Relaxed structures from a DFT study of interstitial O near the interface of amorphous SiO2 on amorphous InGaZnO4

They can include metastable forms and reference structures, such as a clean host or a free molecule. Learned potentials proposed many of the starting structures, and made any amorphous part.

A periodic cell (Ga20In20O151Si35Zn20, charge +1, net moment 1 μB), relaxed in r2SCAN:
246
Lattice="11 0 0 0 11 0 0 0 26.3236" pbc="T T T"
Si 9.335 10.102 0.084
O 4.737 10.305 0.112
O 7.641 10.002 0.171
O 9.806 0.569 0.412
O 6.755 1.918 0.469
Zn 0.481 5.809 0.537
O 1.566 7.498 0.504
Zn 8.867 2.154 0.601
O 4.659 3.768 0.582
Ga 6.29 0.179 0.723
O 2.136 2.542 0.705
O 2.066 10.446 0.798
In 5.436 5.819 0.922
O 9.583 6.044 0.982
O 6.705 7.469 1.141
O 10.023 9.064 1.152
Zn 3.012 3.927 1.934
In 8.688 7.586 1.926
Ga 0.91 8.785 1.863
O 9.068 3.271 2.149
In 1.861 1.055 2.163
O 1.087 4.798 2.18
O 6.037 10.862 2.489
Zn 4.573 9.475 2.619
O 4.299 5.479 2.657
Ga 10.692 3.702 2.838
O 2.663 8.529 2.809
O 10.925 7.555 3.083
O 0.695 10.326 3.138
O 6.002 2.951 3.161
O 3.477 0.001 3.304
O 0.482 2.123 3.357
O 3.164 2.582 3.373
Zn 7.852 2.59 3.441
Zn 3.665 7.075 3.689
O 8.168 8.641 3.656
Ga 5.559 4.615 3.78
Zn 7.395 10.382 3.833
O 7.015 5.752 3.874
Zn 0.807 5.991 3.862
In 4.995 1.313 3.966
Ga 2.222 9.912 4.124
O 8.541 0.928 4.21
O 5.109 8.339 4.18
O 10.298 4.668 4.429
In 10.619 0.696 4.638
Zn 6.814 7.535 4.797
In 9.959 8.276 4.8
O 2.403 6.293 4.922
Ga 2.471 2.308 5.074
O 6.156 0.026 5.25
O 1.706 0.65 5.407
O 4.766 4.738 5.433
In 8.372 5.067 5.363
O 7.274 3.281 5.571
O 2.645 9.136 5.696
O 10.452 9.967 5.796
O 4.161 1.974 5.876
O 8.578 7.076 5.874
Zn 4.997 9.473 5.87
O 1.74 3.731 5.972
O 0.204 7.122 6.127
Zn 10.821 3.772 6.214
Ga 3.079 5.022 6.219
In 7.891 1.336 6.306
O 10.087 1.966 6.288
Ga 1.933 7.623 6.462
Ga 5.599 3.654 6.739
O 6.147 8.069 6.816
O 9.45 4.875 7.271
In 1.97 10.625 7.254
O 3.135 6.513 7.388
Ga 9.995 6.731 7.5
O 4.204 10.301 7.502
Ga 4.457 1.13 7.595
O 6.096 1.976 7.56
O 8.007 10.625 7.56
O 3.87 4.026 7.731
O 6.543 5.035 7.667
Zn 9.915 10.015 7.663
Ga 7.465 8.846 7.849
Zn 5.251 6.609 7.871
O 1.62 8.719 8.159
Zn 10.428 1.851 8.284
O 9.191 8.235 8.279
O 2.769 1.415 8.4
O 8.501 2.341 8.403
O 0.285 0.111 8.467
Ga 7.937 4.141 8.57
Ga 2.562 3.237 8.725
O 0.693 3.37 8.818
O 0.363 6.268 8.792
Ga 6.87 1.476 9.263
In 2.27 7.071 9.385
O 4.429 7.676 9.361
O 5.104 0.771 9.637
O 6.798 8.989 9.587
In 4.779 9.701 9.566
Ga 10.823 4.766 9.671
O 8.967 4.993 9.885
Zn 0.897 9.68 9.886
O 6.71 3.284 9.988
O 3.338 3.25 10.484
O 2.891 10.15 10.593
O 7.759 0.625 10.665
In 3.165 1.193 10.786
O 3.336 5.895 10.801
O 10.267 10.188 10.843
O 6.21 5.877 10.886
In 8.3 9.555 10.876
Zn 5.169 4.056 11.021
Ga 4.799 6.988 11.098
O 1.357 8.121 11.073
O 9.931 2.48 11.34
Ga 7.988 5.8 11.272
O 0.518 5.043 11.378
In 7.917 2.514 11.583
Ga 10.572 0.793 11.68
O 8.904 7.335 11.695
O 1.307 1.315 11.83
Zn 2.398 4.56 11.802
O 4.776 8.611 12.022
In 0.052 7.029 12.263
O 5.987 2.31 12.438
O 8.109 4.434 12.531
Zn 10.492 3.886 12.637
In 2.728 9.247 12.601
O 7.508 9.544 12.848
O 3.703 0.88 12.874
O 4.896 4.679 13.073
O 2.928 6.48 13.294
O 9.859 0.129 13.377
Si 5.093 1.434 13.485
O 2.529 3.55 13.453
O 1.958 7.368 13.497
Zn 8.48 7.975 13.584
Ga 5.735 9.185 13.578
O 10.362 5.593 13.675
O 10.368 8.496 13.671
Zn 7.893 0.227 13.838
O 1.318 10.34 13.809
In 1.759 1.571 13.902
O 5.94 0.16 13.991
In 6.739 3.901 14.034
O 10.843 2.637 14.121
Si 10.771 9.978 14.139
O 8.148 2.176 14.179
Si 3.886 4.041 14.189
O 6.622 7.685 14.381
O 4.052 9.234 14.493
O 4.78 2.638 14.611
Si 9.517 2.574 15.037
Si 9.85 5.528 15.194
O 8.691 6.682 15.389
O 9.14 4.091 15.5
O 3.613 5 15.458
O 6.484 5.194 15.528
Si 7.033 6.677 15.608
O 10.359 10.101 15.706
O 2.282 1.756 15.854
Si 4.012 9.503 16.109
O 0.092 5.691 16.173
O 9.709 1.584 16.29
O 5.362 10.331 16.435
O 7.894 10.731 16.428
O 2.7 10.285 16.605
Si 9.482 0.026 16.692
O 6.653 7.322 17.029
O 4.148 8.158 16.979
Si 2.47 0.819 17.133
Si 3.652 4.859 17.078
Si 6.521 0.007 17.293
O 4.402 3.474 17.277
O 6.262 1.596 17.448
O 2.128 4.878 17.636
Si 0.624 5.467 17.668
Si 5.246 7.344 17.848
O 4.544 5.901 17.944
O 1.184 0.905 18.105
O 3.746 1.162 18.107
Si 4.935 2.255 18.135
O 9.866 10.737 18.218
O 0.6 6.955 18.302
O 10.623 4.494 18.497
O 6.601 10.378 18.775
Si 10.913 0.673 19.051
O 10.083 2.032 19.324
O 5.69 7.97 19.284
O 5.354 2.808 19.6
O 2.629 8.073 19.592
Si 1.188 7.346 19.737
Si 10.352 3.546 19.785
Si 5.904 9.473 19.914
O 4.388 9.897 20.319
O 3.133 3.932 20.427
O 0.358 10.987 20.43
O 0.198 8.357 20.515
O 1.391 5.986 20.57
O 0.662 3.489 20.716
Si 4.696 3.729 20.749
O 9.108 4.087 20.693
O 5.293 5.238 20.888
Si 3.367 8.77 20.863
Si 1.804 4.532 21.105
O 6.74 9.633 21.276
Si 0.653 9.689 21.335
O 4.083 7.581 21.717
O 2.223 9.528 21.719
Si 5.057 6.335 22.064
O 4.883 2.964 22.155
Si 8.806 3.935 22.279
O 6.519 6.917 22.381
O 7.499 3.027 22.526
O 1.976 4.694 22.694
O 10.851 9.812 22.708
O 6.089 0.78 22.823
O 8.933 8.011 22.839
Si 6.764 10.309 22.771
Si 6.1 2.372 23.033
O 10.141 3.375 22.995
O 8.56 5.381 23.026
O 8.344 10.573 23.069
Si 7.879 6.857 23.212
O 4.427 5.541 23.356
Si 9.455 9.456 23.395
Si 2.967 5.048 23.905
O 6.092 9.342 23.856
O 5.804 2.787 24.571
Si 10.576 3.425 24.561
O 2.403 6.339 24.725
O 0.757 2.346 24.784
O 3.005 3.689 24.796
O 7.593 6.91 24.817
O 9.704 9.424 24.982
O 3.005 0.924 25.136
O 10.919 4.921 25.143
O 2.851 9.09 25.075
O 9.148 3.166 25.328
Si 2.255 2.371 25.416
In 8.725 5.264 25.637
Si 2.778 7.578 25.706
In 6.231 8.444 25.651
Si 3.147 10.477 25.904
Si 5.966 3.209 26.121
O 4.332 7.299 26.199
O 6.888 4.557 26.3

A periodic cell (Ga20In20O151Si35Zn20, charge +2), relaxed in r2SCAN:
246
Lattice="11 0 0 0 11 0 0 0 26.3236" pbc="T T T"
O 6.885 4.578 0.023
Si 9.315 10.129 0.119
O 7.622 10.003 0.188
O 4.706 10.308 0.178
O 6.707 1.928 0.398
O 9.744 0.593 0.524
O 1.557 7.498 0.531
Zn 8.825 2.198 0.614
O 4.64 3.797 0.59
Zn 0.466 5.813 0.558
Ga 6.277 0.193 0.732
O 2.161 2.529 0.749
O 2.042 10.429 0.845
In 5.413 5.837 0.935
O 9.563 6.051 1.007
O 6.637 7.52 1.179
O 10.009 9.076 1.179
In 8.638 7.603 1.893
Ga 0.929 8.786 1.869
Zn 3.035 3.903 1.971
In 1.915 1.042 2.214
O 9.08 3.288 2.19
O 1.101 4.777 2.184
O 6.091 10.847 2.514
Zn 4.649 9.424 2.635
O 4.332 5.449 2.705
O 2.752 8.494 2.814
Ga 10.732 3.662 2.854
O 10.996 7.552 3.107
O 6.027 2.89 3.189
O 0.743 10.273 3.202
O 3.537 10.97 3.343
O 0.488 2.07 3.351
O 3.175 2.577 3.47
Zn 7.887 2.566 3.477
Zn 3.703 7.04 3.735
O 8.177 8.577 3.675
Ga 5.591 4.563 3.795
Zn 0.86 5.975 3.834
Zn 7.478 10.343 3.826
O 7.053 5.68 3.927
In 5.074 1.24 4.021
Ga 2.297 9.841 4.128
O 8.586 0.909 4.223
O 5.161 8.287 4.254
O 10.421 4.599 4.493
In 10.675 0.644 4.649
In 9.981 8.245 4.799
O 2.442 6.189 4.945
Zn 6.867 7.455 4.856
Ga 2.589 2.225 5.187
O 6.272 10.934 5.298
In 8.461 4.989 5.373
O 1.746 0.597 5.452
O 4.825 4.621 5.478
O 7.363 3.207 5.581
O 2.622 9.054 5.716
O 10.179 9.988 5.819
O 4.278 1.878 5.946
O 8.628 6.993 5.882
Zn 5.102 9.371 5.933
O 0.204 7.115 6.143
In 7.972 1.242 6.324
O 10.174 1.942 6.287
O 1.937 3.585 6.324
Zn 10.937 3.746 6.272
Ga 3.202 5.018 6.269
Ga 1.933 7.541 6.492
Ga 5.721 3.545 6.742
O 6.248 7.989 6.93
O 9.518 4.809 7.306
In 2.1 10.537 7.277
O 3.036 6.409 7.453
Ga 9.994 6.697 7.511
O 4.294 10.165 7.531
O 6.233 1.887 7.579
Ga 4.63 0.982 7.69
O 6.655 4.922 7.725
Zn 9.973 9.969 7.747
O 4.115 3.969 7.94
O 7.974 10.698 7.851
Ga 7.496 8.867 7.954
Zn 5.595 6.568 8.236
O 1.621 8.678 8.204
O 2.867 1.3 8.343
Zn 10.53 1.774 8.265
O 9.218 8.223 8.286
O 0.388 0.066 8.439
O 8.654 2.221 8.419
Ga 2.521 3.113 8.463
Ga 8.051 3.993 8.604
O 0.693 3.317 8.821
O 0.321 6.251 8.839
Ga 7.11 1.221 9.28
In 2.26 7.026 9.398
O 4.41 7.555 9.465
O 5.229 0.617 9.621
Ga 10.803 4.723 9.676
O 6.835 8.866 9.686
In 4.813 9.55 9.702
O 6.811 3.096 9.907
Zn 5.095 4.003 9.851
Zn 0.944 9.633 9.932
O 8.959 4.91 9.952
O 3.329 3.094 10.281
O 6.109 5.765 10.546
O 2.908 10.061 10.64
O 3.226 5.746 10.727
O 10.25 10.203 10.67
In 3.166 1.096 10.78
O 7.811 0.545 10.902
In 8.38 9.361 10.963
O 1.352 8.073 11.147
Ga 7.847 5.721 11.251
Ga 4.701 6.702 11.306
O 9.764 2.488 11.36
O 0.558 4.921 11.376
Zn 2.401 4.259 11.495
Ga 10.464 0.796 11.602
O 1.232 1.302 11.746
O 8.84 7.217 11.689
In 7.728 2.559 11.799
O 4.749 8.431 12.073
O 5.679 2.407 12.336
In 0.205 6.862 12.388
Zn 10.569 3.754 12.609
O 7.59 4.526 12.63
In 2.712 9.046 12.688
O 3.593 0.835 12.89
O 7.564 9.352 12.91
O 4.45 5.624 13.159
O 9.875 10.967 13.243
O 2.532 3.488 13.258
Si 5.026 1.383 13.456
O 2.195 7.046 13.502
O 5.926 0.039 13.647
Zn 7.889 0.136 13.634
O 10.263 5.442 13.627
Zn 8.478 7.753 13.616
O 10.383 8.342 13.645
Ga 5.725 9.096 13.585
O 1.295 10.201 13.814
In 1.707 1.423 13.856
In 5.89 4.111 13.881
O 8.175 2.008 13.995
O 10.831 2.521 14.061
Si 3.159 5.91 14.12
Si 10.729 9.848 14.099
O 2.176 4.487 14.17
O 6.552 7.621 14.436
O 4.045 9.191 14.548
O 4.924 2.42 14.682
Si 9.452 2.458 14.932
Si 9.77 5.386 15.171
O 8.62 6.557 15.343
O 9.118 3.949 15.474
O 6.362 5.144 15.528
Si 6.966 6.594 15.643
O 10.194 9.986 15.626
O 3.524 6.003 15.679
O 2.141 1.812 15.779
O 0.007 5.681 16.141
Si 4.052 9.644 16.135
O 9.706 1.495 16.191
O 5.319 10.632 16.281
O 7.821 10.777 16.532
O 2.711 10.399 16.608
Si 9.427 10.974 16.661
O 4.328 3.808 16.998
Si 2.44 0.946 17.09
Si 3.593 5.226 17.127
O 6.692 7.235 17.091
O 4.33 8.419 17.129
Si 6.433 0.24 17.267
O 6.238 1.848 17.333
O 2.073 5.024 17.649
Si 0.532 5.523 17.657
O 3.725 1.467 17.939
Si 4.89 2.589 17.892
Si 5.338 7.468 17.959
O 1.197 1.011 18.111
O 4.484 6.109 18.152
O 9.93 10.724 18.162
O 0.46 7.002 18.31
O 10.58 4.504 18.477
O 6.361 10.637 18.765
Si 10.905 0.713 19.013
O 10.036 2.049 19.294
O 5.273 3.144 19.368
O 5.842 8.121 19.352
O 2.52 8.063 19.623
Si 10.335 3.557 19.77
Si 1.051 7.383 19.756
Si 5.826 9.653 19.93
O 4.27 9.921 20.303
O 0.359 0.043 20.397
O 3.115 4.152 20.438
O 0.084 8.428 20.517
O 1.195 6.03 20.619
O 0.667 3.485 20.676
Si 4.688 3.9 20.657
O 9.119 4.123 20.702
O 5.341 5.368 20.895
Si 3.275 8.787 20.87
Si 1.731 4.598 21.113
Si 0.582 9.75 21.326
O 6.654 9.847 21.293
O 4.032 7.632 21.733
O 2.137 9.535 21.742
O 4.927 3.02 21.994
Si 5.024 6.409 22.091
Si 8.808 3.992 22.284
O 7.507 3.08 22.536
O 6.461 7.011 22.488
O 1.894 4.71 22.713
O 10.765 9.933 22.686
Si 6.69 10.416 22.826
O 6.022 0.883 22.928
O 8.891 8.091 22.881
Si 6.071 2.482 22.997
O 10.138 3.432 23.016
O 8.542 5.444 23.03
Si 7.859 6.917 23.246
O 8.268 10.645 23.153
O 4.364 5.556 23.334
Si 9.407 9.544 23.422
Si 2.914 5.056 23.902
O 6.008 9.425 23.888
O 5.745 2.967 24.517
Si 10.56 3.442 24.582
O 2.362 6.342 24.745
O 0.724 2.354 24.848
O 2.962 3.696 24.804
O 7.598 6.955 24.864
O 9.721 9.513 25.004
O 2.827 9.097 25.105
O 2.976 0.921 25.177
O 10.896 4.937 25.177
O 9.124 3.183 25.34
Si 2.236 2.377 25.449
In 8.711 5.286 25.639
In 6.189 8.468 25.647
Si 2.756 7.577 25.716
Si 3.124 10.475 25.941
Si 5.936 3.255 26.092
O 4.312 7.296 26.195

A periodic cell (Ga20In20O151Si35Zn20), relaxed in r2SCAN:
246
Lattice="11 0 0 0 11 0 0 0 26.3236" pbc="T T T"
O 6.886 4.572 0.019
Si 9.313 10.107 0.128
O 4.737 10.314 0.093
O 7.621 9.997 0.193
O 6.707 1.917 0.374
O 9.755 0.581 0.462
O 1.555 7.492 0.527
Zn 8.829 2.18 0.615
O 4.638 3.787 0.565
Zn 0.46 5.8 0.598
Ga 6.274 0.187 0.732
O 2.164 2.521 0.735
O 2.082 10.443 0.817
In 5.415 5.826 0.947
O 9.557 6.044 1.013
O 6.659 7.495 1.169
O 10.002 9.065 1.195
In 8.65 7.588 1.93
Ga 0.927 8.746 1.907
Zn 3.011 3.899 1.979
In 1.902 1.023 2.206
O 9.054 3.253 2.198
O 1.075 4.752 2.204
O 6.073 10.816 2.499
O 4.319 5.423 2.691
Zn 4.635 9.4 2.692
O 2.723 8.477 2.83
Ga 10.701 3.632 2.875
O 10.967 7.502 3.099
O 6.021 2.864 3.165
O 0.744 10.267 3.154
O 0.463 2.037 3.341
O 3.524 10.95 3.322
O 3.158 2.559 3.445
Zn 7.878 2.506 3.5
Zn 3.676 7.015 3.748
O 8.175 8.569 3.698
Ga 5.579 4.531 3.792
O 7.042 5.65 3.914
Zn 0.813 5.932 3.912
Zn 7.42 10.312 3.873
In 5.051 1.226 4.007
O 5.153 8.239 4.245
Ga 2.265 9.859 4.154
O 8.574 0.843 4.252
O 10.382 4.549 4.512
In 10.66 0.626 4.674
In 9.976 8.204 4.812
O 2.438 6.152 4.937
Zn 6.845 7.418 4.88
Ga 2.581 2.232 5.174
O 6.173 10.906 5.285
O 1.777 0.581 5.4
In 8.423 4.959 5.388
O 4.801 4.611 5.459
O 7.314 3.17 5.579
O 2.667 9.02 5.705
O 10.593 9.862 5.795
O 4.285 1.913 5.92
O 8.609 6.975 5.869
Zn 5.046 9.325 5.955
O 0.208 7.006 6.106
O 10.129 1.889 6.314
O 1.896 3.577 6.284
Zn 10.896 3.681 6.343
Ga 3.186 5.003 6.287
In 7.945 1.254 6.374
Ga 1.908 7.539 6.513
Ga 5.665 3.524 6.74
O 6.222 7.94 6.926
O 9.464 4.779 7.299
In 2.023 10.504 7.251
O 3.026 6.403 7.45
Ga 10.02 6.631 7.517
O 8.177 10.509 7.48
O 6.174 1.855 7.626
O 4.266 10.16 7.553
Ga 4.554 0.979 7.658
O 6.619 4.913 7.688
Zn 10.053 9.852 7.68
O 4.036 3.927 7.896
Ga 7.536 8.825 7.862
O 2.791 1.275 8.222
O 1.585 8.631 8.172
Zn 10.403 1.685 8.335
O 9.23 8.13 8.29
Ga 2.425 3.056 8.435
Zn 5.684 6.609 8.367
O 0.358 0.025 8.458
O 8.525 2.209 8.473
Ga 7.993 4.02 8.619
O 0.588 3.273 8.74
O 0.368 6.166 8.79
Ga 6.882 1.446 9.448
In 2.287 6.978 9.402
O 4.368 7.627 9.482
O 6.836 9.045 9.572
O 5.092 0.696 9.67
Ga 10.795 4.678 9.684
In 4.775 9.607 9.692
Zn 4.898 4.1 9.82
O 8.958 4.906 9.944
O 6.671 3.281 9.953
Zn 0.937 9.635 9.961
O 3.174 3.043 10.224
O 6.27 6.076 10.444
O 3.512 5.581 10.557
O 2.869 10.079 10.676
O 10.249 10.236 10.73
O 7.733 0.666 10.91
In 3.133 1.107 10.873
In 8.339 9.501 10.907
O 1.39 8.007 11.105
Ga 7.914 5.798 11.248
O 0.606 4.987 11.309
Ga 4.775 6.751 11.309
O 9.799 2.545 11.411
Zn 2.471 4.321 11.502
Ga 10.46 0.833 11.659
O 8.956 7.256 11.678
O 1.218 1.332 11.819
In 7.765 2.675 11.861
O 4.739 8.469 12.081
O 5.694 2.429 12.342
In 0.144 6.879 12.341
O 7.52 4.638 12.621
Zn 10.864 3.71 12.658
In 2.694 9.017 12.706
O 7.537 9.37 12.825
O 3.601 0.884 12.947
O 4.45 5.66 13.118
O 2.132 3.575 13.211
O 9.859 10.974 13.278
Si 5.05 1.434 13.492
O 2.196 7.014 13.46
Zn 7.872 0.174 13.58
O 10.325 5.413 13.617
Zn 8.495 7.831 13.577
Ga 5.728 9.145 13.576
O 5.922 0.063 13.66
O 10.414 8.357 13.686
O 1.31 10.216 13.822
In 1.745 1.474 13.924
In 5.844 4.126 13.902
O 8.152 2.051 14.009
O 10.806 2.462 14.125
Si 3.156 5.891 14.121
Si 10.745 9.873 14.117
O 2.368 4.439 14.363
O 6.575 7.709 14.464
O 4.042 9.199 14.563
O 4.956 2.433 14.736
Si 9.424 2.477 14.957
Si 9.787 5.401 15.139
O 8.64 6.579 15.291
O 9.122 3.981 15.489
O 6.36 5.202 15.514
Si 6.995 6.637 15.619
O 3.566 6.092 15.676
O 10.236 10.034 15.657
O 2.047 1.794 15.87
O 0.001 5.713 16.142
Si 4.067 9.654 16.141
O 9.621 1.534 16.252
O 5.32 10.66 16.285
O 7.826 10.739 16.566
O 2.73 10.387 16.656
Si 9.425 10.993 16.678
O 4.339 3.838 16.991
Si 2.442 0.933 17.136
Si 3.626 5.27 17.093
O 6.752 7.249 17.095
O 4.385 8.445 17.149
Si 6.442 0.25 17.264
O 6.267 1.86 17.341
O 2.104 5.083 17.636
Si 0.553 5.542 17.635
O 3.748 1.483 17.944
Si 4.906 2.606 17.859
Si 5.391 7.476 17.95
O 4.527 6.125 18.145
O 1.263 0.944 18.244
O 9.937 10.731 18.18
O 0.453 7.013 18.317
O 10.625 4.508 18.473
O 6.362 10.653 18.771
Si 10.91 0.699 19.052
O 10.056 2.055 19.298
O 5.294 3.161 19.344
O 5.883 8.12 19.36
O 2.526 8.076 19.612
Si 10.362 3.562 19.757
Si 1.063 7.385 19.75
Si 5.852 9.653 19.924
O 4.297 9.915 20.312
O 3.131 4.138 20.446
O 0.268 0.039 20.475
O 0.099 8.416 20.536
Si 4.708 3.892 20.639
O 1.226 6.033 20.611
O 0.683 3.488 20.682
O 9.144 4.133 20.69
O 5.351 5.363 20.89
Si 3.287 8.789 20.859
Si 1.75 4.599 21.11
O 6.685 9.854 21.286
Si 0.583 9.736 21.355
O 4.024 7.622 21.724
O 2.154 9.553 21.726
O 4.96 3.002 21.97
Si 5.024 6.404 22.081
Si 8.825 3.994 22.269
O 7.534 3.065 22.513
O 6.458 7.01 22.475
O 1.9 4.721 22.71
O 10.815 9.861 22.75
Si 6.732 10.409 22.821
O 6.06 0.875 22.938
O 8.888 8.075 22.865
Si 6.098 2.476 22.985
O 10.151 3.446 23.015
O 8.535 5.44 23.006
O 8.316 10.638 23.136
Si 7.852 6.907 23.239
O 4.37 5.549 23.325
Si 9.421 9.509 23.438
Si 2.92 5.058 23.901
O 6.067 9.403 23.876
O 5.767 2.978 24.496
Si 10.563 3.451 24.586
O 2.377 6.347 24.739
O 0.728 2.36 24.834
O 2.967 3.693 24.79
O 7.592 6.939 24.853
O 9.693 9.445 25.021
O 2.982 0.926 25.136
O 2.835 9.091 25.088
O 10.904 4.941 25.186
O 9.127 3.185 25.337
Si 2.24 2.374 25.439
In 8.711 5.284 25.653
Si 2.759 7.58 25.721
In 6.196 8.47 25.66
Si 3.143 10.481 25.91
Si 5.94 3.25 26.081
O 4.315 7.297 26.204

A periodic cell (Ga20In20O151Si35Zn20, charge +2), relaxed in HSE06:
246
Lattice="11 0 0 0 11 0 0 0 26.3236" pbc="T T T"
O 6.879 4.562 -0.002
O 4.745 10.323 0.048
Si 9.331 10.09 0.076
O 7.639 9.992 0.183
O 9.811 0.549 0.4
O 6.757 1.917 0.497
Zn 8.888 2.141 0.524
Zn 0.455 5.827 0.538
O 1.569 7.503 0.514
O 4.666 3.763 0.609
Ga 6.276 0.169 0.704
O 2.137 2.515 0.715
O 2.109 10.44 0.809
In 5.411 5.82 0.916
O 9.555 6.053 0.993
O 6.686 7.46 1.105
O 10.018 9.056 1.148
Zn 3.008 3.901 1.931
In 8.65 7.613 1.87
Ga 0.913 8.774 1.869
O 9.12 3.232 2.109
In 1.864 1.03 2.163
O 1.075 4.779 2.177
O 5.993 10.846 2.469
O 4.301 5.472 2.669
Zn 4.537 9.466 2.654
Ga 10.717 3.659 2.84
O 2.658 8.519 2.841
O 10.949 7.545 3.09
O 0.692 10.321 3.116
O 6.006 2.915 3.228
Zn 7.847 2.51 3.289
O 0.51 2.098 3.395
O 3.15 2.583 3.401
O 3.447 10.993 3.351
O 8.155 8.618 3.625
Zn 3.642 7.056 3.717
Ga 5.529 4.585 3.791
Zn 0.809 5.968 3.838
Zn 7.376 10.361 3.788
O 6.986 5.7 3.88
In 4.968 1.291 3.976
Ga 2.182 9.898 4.147
O 8.522 0.914 4.171
O 5.093 8.318 4.21
O 10.333 4.598 4.458
In 10.59 0.665 4.622
Zn 6.813 7.501 4.767
In 9.939 8.224 4.77
O 2.384 6.228 4.952
Ga 2.434 2.258 5.078
O 6.157 0.018 5.228
In 8.401 5.027 5.287
O 1.661 0.607 5.419
O 4.73 4.668 5.455
O 7.268 3.304 5.673
O 2.559 9.09 5.717
O 10.426 9.92 5.735
O 8.568 7.023 5.813
O 4.12 1.936 5.867
Zn 5.02 9.467 5.879
O 0.177 7.092 6.147
O 1.781 3.633 6.166
Ga 3.084 4.99 6.247
In 7.846 1.307 6.258
O 10.026 1.92 6.275
Zn 10.805 3.711 6.269
Ga 1.901 7.569 6.488
Ga 5.624 3.628 6.731
O 6.16 8.072 6.823
O 9.386 4.875 7.269
In 1.922 10.551 7.254
O 3.12 6.465 7.412
O 6.043 1.908 7.516
Ga 9.966 6.705 7.499
O 4.181 10.253 7.501
O 8.024 10.616 7.51
Ga 4.393 1.082 7.558
Zn 9.906 9.941 7.596
O 6.433 5.038 7.74
O 3.901 3.966 7.882
Zn 5.226 6.701 7.879
Ga 7.447 8.873 7.856
O 9.149 8.196 8.249
O 1.593 8.659 8.217
O 2.679 1.328 8.3
Zn 10.304 1.736 8.274
O 8.432 2.346 8.426
O 0.235 0.034 8.457
Ga 2.362 3.12 8.539
Ga 7.93 4.163 8.487
O 0.52 3.317 8.721
O 0.325 6.228 8.827
Ga 6.759 1.507 9.226
In 2.253 7.017 9.41
O 4.364 7.719 9.398
O 4.991 0.79 9.623
O 6.766 9.085 9.572
In 4.717 9.723 9.614
Ga 10.771 4.71 9.676
O 6.544 3.324 9.86
Zn 4.825 4.286 9.856
O 8.914 4.902 9.917
Zn 0.873 9.662 9.944
O 3.077 3.182 10.322
O 3.488 5.726 10.607
O 7.632 0.747 10.666
O 2.809 10.13 10.657
In 3.083 1.178 10.783
O 6.232 5.964 10.757
In 8.219 9.726 10.848
O 10.212 10.216 10.857
Ga 4.822 7.009 11.126
O 1.361 8.017 11.193
Ga 7.944 5.823 11.262
O 9.848 2.449 11.445
In 7.84 2.716 11.413
O 0.51 4.992 11.364
Zn 2.434 4.492 11.718
O 8.888 7.325 11.713
Ga 10.532 0.785 11.767
O 1.264 1.303 11.893
O 4.846 8.736 11.944
In 10.936 6.95 12.207
O 6.13 2.558 12.619
O 8.131 4.496 12.556
In 2.751 9.019 12.627
Zn 10.527 3.838 12.685
O 3.741 1.148 12.819
O 7.526 9.658 12.833
O 2.926 6.823 13.117
O 4.485 5.082 13.168
O 4.311 6.492 13.229
O 9.919 0.075 13.443
Si 5.116 1.63 13.479
O 2.434 3.628 13.505
Ga 5.756 9.318 13.541
Zn 8.496 8.07 13.557
O 10.474 5.567 13.722
O 10.428 8.426 13.69
O 1.389 10.21 13.799
Zn 7.911 0.295 13.878
In 1.796 1.548 13.908
O 5.917 0.31 13.951
O 10.896 2.615 14.187
In 6.96 3.839 14.169
Si 10.835 9.91 14.17
O 8.224 2.143 14.37
Si 3.693 4.149 14.357
O 6.703 7.872 14.438
O 4.094 9.287 14.466
O 4.756 2.882 14.579
Si 9.616 2.552 15.149
Si 9.898 5.538 15.221
O 6.378 5.319 15.313
O 8.697 6.645 15.352
O 9.187 4.092 15.534
O 3.436 5.098 15.606
Si 7.048 6.737 15.565
O 10.403 10.051 15.732
O 2.353 1.73 15.838
Si 4.089 9.533 16.091
O 0.102 5.721 16.236
O 9.853 1.557 16.38
O 5.435 10.375 16.395
O 7.955 10.787 16.477
O 2.773 10.284 16.613
Si 9.559 10.995 16.736
O 4.252 8.176 16.926
O 6.696 7.225 17.048
Si 2.519 0.811 17.138
Si 3.587 4.911 17.22
Si 6.556 0.07 17.297
O 4.383 3.537 17.321
O 6.27 1.662 17.422
O 2.08 4.896 17.798
Si 0.575 5.489 17.752
Si 5.291 7.357 17.854
O 4.508 5.963 18.023
O 1.234 0.888 18.103
O 3.786 1.185 18.098
Si 4.949 2.299 18.145
O 9.946 10.685 18.254
O 0.533 6.972 18.381
O 10.556 4.492 18.514
O 6.583 10.459 18.783
Si 10.978 0.653 19.071
O 10.134 2.003 19.326
O 5.744 8.026 19.258
O 5.36 2.825 19.614
O 2.604 8.101 19.608
Si 10.341 3.523 19.796
Si 1.174 7.364 19.794
Si 5.91 9.519 19.91
O 4.387 9.901 20.314
O 3.139 3.931 20.469
O 0.438 10.993 20.453
O 1.415 6.004 20.61
O 0.201 8.37 20.59
O 0.658 3.516 20.71
O 9.079 4.026 20.689
Si 4.702 3.727 20.78
O 5.305 5.23 20.908
Si 3.373 8.777 20.871
Si 1.804 4.538 21.127
O 6.745 9.675 21.268
Si 0.687 9.704 21.383
O 4.101 7.579 21.693
O 2.252 9.523 21.764
Si 5.059 6.335 22.069
O 4.899 2.954 22.174
Si 8.801 3.928 22.279
O 6.515 6.919 22.394
O 7.504 3.023 22.567
O 1.957 4.68 22.718
O 10.865 9.846 22.741
O 8.939 8.02 22.825
Si 6.779 10.317 22.772
O 6.097 0.779 22.86
O 10.149 3.392 22.985
O 8.566 5.391 22.981
Si 6.108 2.368 23.061
O 8.357 10.578 23.066
Si 7.893 6.859 23.193
O 4.404 5.551 23.353
Si 9.461 9.458 23.392
O 6.119 9.334 23.844
Si 2.954 5.051 23.916
Si 10.57 3.461 24.547
O 5.805 2.781 24.599
O 2.392 6.339 24.738
O 0.74 2.382 24.805
O 2.996 3.7 24.822
O 7.611 6.901 24.8
O 9.684 9.402 24.981
O 2.97 0.925 25.12
O 10.89 4.951 25.143
O 2.838 9.091 25.071
O 9.134 3.201 25.297
Si 2.241 2.374 25.419
In 8.71 5.276 25.645
In 6.229 8.433 25.622
Si 2.77 7.584 25.706
Si 3.149 10.482 25.883
Si 5.97 3.209 26.142
O 4.322 7.301 26.196
